DFT results

## Al3 Ga1 H12 (space group R-3m)
LDA (VWN) results
remark: doubtful: it includes the strain energy of another functional's geometry
mixing energy relative to AlH3 and GaH3 in the Fd-3m structure: 10.01 meV per atom